DFT results

formula	case	theory	remark	intrinsic coercive field from the maximum slope of the switching path, forward [MV/cm]	backward-switching intrinsic Ec, from the steepest gradient of the energy–polarization path [MV/cm]
Y-doped polar orthorhombic Hf₀.₅Zr₀.₅O₂ (Pca2₁) with Y on 6.25% of cation sites and charge-compensating vacancies on 1.56% of O sites	+3% biaxially strained (111) film, disorder represented by a single Hf₁₅Zr₁₅Y₂O₆₃ SQS, concerted polarization flip via Pbcm as the oxygens pass between cations from one side of their plane to the other	LDA	the same calculation in r2SCAN+rVV10 missed its lab check; real films switch at far lower fields	20.9	19.2
Sc-doped, O-deficient Pca2_1 Hf₀.₅Zr₀.₅O₂ with Sc on 6.25% of cation sites and O vacancies on 1.56% (charge-compensating) plus 3.12% (uncompensated) of the O sites	zero stress, single Hf₁₅Zr₁₅Sc₂O₆₁ SQS cell, homogeneous polarization switching with polar and spacer layers interchanged	LDA	the same calculation in r2SCAN+rVV10 missed its lab check; real films switch at far lower fields	10.4	6.2
Ni-doped polar orthorhombic ZrO₂ (Pca2₁) with Ni on 9.38% of cation sites and charge-compensating vacancies on 4.69% of O sites	zero stress, single Zr₂₉Ni₃O₆₁ SQS, homogeneous polarization switching via Pbcm, O ions crossing the cation planes	PBEsol	the same calculation in r2SCAN+rVV10 missed its lab check; real films switch at far lower fields	15.0	10.8
Er-doped polar orthorhombic HfO₂ (Pca2₁) with Er on 6.25% of cation sites and charge-compensating vacancies on 1.56% of O sites	zero stress, single Hf₃₀Er₂O₆₃ SQS, homogeneous polarization switching via Pbcm, O ions crossing the cation planes	r²SCAN+rVV10	this method missed its lab check; real films switch at far lower fields	18.7	17.8
Al₀.₇₅Sc₀.₂₅N (wurtzite), Ga content 16.7% of cation sites	film orientation (0001), biaxial strain +3%, one Al₂₈Sc₁₂Ga₈N₄₈ SQS, switching path: uniform, via layered hexagonal	r²SCAN+rVV10	this method missed its lab check; real films switch at far lower fields	17.3	16.9
wurtzite GaN with Gd on 8.33% of the cation sites	(0001) film at +2% biaxial strain, one quasi-random Ga44Gd4N48 cell, uniform polarization reversal through the layered hexagonal structure	PBEsol	the same calculation in r2SCAN+rVV10 missed its lab check; real films switch at far lower fields	32.9	32.9
polar o-Hf₀.₅Zr₀.₅O₂ with 6.25% of the cations replaced by Ge	film orientation (111), biaxial strain -1%, one Hf₁₅Zr₁₅Ge₂O₆₄ SQS, switching path: uniform, via tetragonal	r²SCAN+rVV10	this method missed its lab check; the tetragonal structure is distorted; real films switch at far lower fields	8.1	9.1
polar orthorhombic HfO₂ (space group Pca2_1) with 12.5% of the cations replaced by Ga and 12.5% by Ta	zero stress, single Hf₂₄Ga₄Ta₄O₆₄ SQS cell, homogeneous polarization switching with polar and spacer layers interchanged	r²SCAN+rVV10	this method missed its lab check; real films switch at far lower fields	12.0	8.6
polar orthorhombic (Pca21) Hf0.5Zr0.5O2 with Gd on 6.25% of the cation sites, Ga on 6.25% of the cation sites and compensating vacancies on 3.12% of the O sites	stress-free, one quasi-random Hf14Zr14Gd2Ga2O62 cell, uniform polarization reversal with oxygen crossing the cation planes, through Pbcm	r²SCAN+rVV10	this method missed its lab check; includes an atom's hop to another site; real films switch at far lower fields	19.8	15.4
Y-doped, O-deficient Pca2_1 HfO₂ with Y on 6.25% of cation sites and O vacancies on 1.56% (charge-compensating) plus 3.12% (uncompensated) of the O sites	zero stress, single Hf₃₀Y₂O₆₁ SQS, homogeneous polarization switching via Pbcm, O ions crossing the cation planes	LDA	the same calculation in r2SCAN+rVV10 missed its lab check; an electronic state is unsure; real films switch at far lower fields	17.7	16.2
Ni-doped polar orthorhombic HfO₂ (Pca2₁) with Ni on 3.12% of cation sites and charge-compensating vacancies on 1.56% of O sites	no applied stress, one quasirandom Hf₃₁NiO₆₃ supercell, single-domain homogeneous reversal by way of the T phase (P4_2/nmc)	r²SCAN	the same calculation in r2SCAN+rVV10 missed its lab check; the tetragonal structure is distorted; real films switch at far lower fields	25.6	13.8
AlN (wurtzite), Sc content 33.3% of cation sites	film orientation (0001), biaxial strain +2%, one Al₃₂Sc₁₆N₄₈ SQS, switching path: uniform, via layered hexagonal	r²SCAN+rVV10	this method missed its lab check; real films switch at far lower fields	13.7	13.6
Ca-doped polar orthorhombic HfO₂ (Pca2₁) with Ca on 3.12% of cation sites and charge-compensating vacancies on 1.56% of O sites	film orientation (001), biaxial strain -1%, one Hf₃₁CaO₆₃ SQS, switching path: uniform, via tetragonal	r²SCAN+rVV10	this method missed its lab check; real films switch at far lower fields	15.2	12.5
polar o-Hf₀.₅Zr₀.₅O₂ with 6.25% of the cations replaced by Ti	+1% biaxially strained (111) film, disorder represented by a single Hf₁₅Zr₁₅Ti₂O₆₄ SQS, concerted polarization flip via Pbcm as the oxygens pass between cations from one side of their plane to the other	r²SCAN	the same calculation in r2SCAN+rVV10 missed its lab check; real films switch at far lower fields	15.0	15.9
polar orthorhombic (Pca21) ZrO2 with Ti on 18.8% of the cation sites	stress-free, one quasi-random Zr26Ti6O64 cell, uniform polarization reversal with the polar and spacer layers swapping roles	r²SCAN	the same calculation in r2SCAN+rVV10 missed its lab check; another path to the same state is lower; real films switch at far lower fields	5.1	8.1
polar orthorhombic (Pca21) Hf0.5Zr0.5O2 with Ca on 3.12% of the cation sites and compensating vacancies on 1.56% of the O sites	(111) film at -2% biaxial strain, one quasi-random Zr16Hf15CaO63 cell, uniform polarization reversal through the tetragonal structure	LDA	the same calculation in r2SCAN+rVV10 missed its lab check; the tetragonal structure is distorted; real films switch at far lower fields	9.1	7.5